First-principles data

[r2SCAN+SOC] TiAuCuZn in F-43m: density of states within about 0.2 eV of the Fermi energy = 0.451 states/eV per atom, average Fermi velocity = 3.899 10⁵ m/s
[PET-OMAD-S (machine-learned potential)] VMoSi₄ (vanadium molybdenum silicide) in C2/m, no. 12: bulk modulus K = 188 GPa
[PBEsol] NiCu₄Sn intermetallic in F4̄3m, no. 216, on the lattice of AuCu4Sn: mean nearest-neighbour distance = 2.585 Å, ⟨d⟩ from the Ni site to its 16 NNs = 2.907 Å
[r2SCAN] Al₃InN₂PAs in P1, no. 1: maximum phonon frequency at Γ (simulation cell) = 636.8 cm^-1, energy of mixing ΔE_mix (reference states: In₄N₂PAs and Al₄N₂PAs, both in space group I4̄) = -3.488 meV per atom
[PBEsol] BaSr2O3 in Immm: bulk modulus K = 87 GPa
[HSE06+D3(BJ)] HfZrS₄ (hafnium zirconium sulfide) in P2/m, no. 10: computed band gap = 1.69 eV
[r2SCAN] AcInSe₂ (actinium indium selenide) in P2₁/m, no. 11: computed minimum direct energy gap = 1.924 eV
[r2SCAN] trinickel carbide in R3̄c, no. 167, +1% biaxial strain in the (10-10) plane: cell volume per atom = 9.7 Å³ per atom